DFT results

1. short-circuited RuAl(110)/Hf$_{0.5}$Zr$_{0.5}$O$_{2}$(001)/RuAl(110) capacitor with a ferroelectric Pca2_1 film, 8 cation planes thick, ordered alloy, CsCl-type RuAl strained to fit the film, abrupt single-domain model, polarization counted from cubic fluorite, with 1/2 O added and 1/2 H added for each outermost cation at its top interface, polarized toward the top interface, at the interface that the polarization points toward: r²SCAN+rVV10 (remark: not checked against measurements) areal density of Hf(film)–Ru(electrode) contacts 7.6 per nm², d$_{min}$(Hf_film–Ru_electrode) 2.95 Å, average Hf(film)–Ru(electrode) contact distance 3.33 Å, areal density of Hf(film)–Al(electrode) contacts 6.3 per nm², d$_{min}$(Hf_film–Al_electrode) 3.06 Å, average Hf(film)–Al(electrode) contact distance 3.23 Å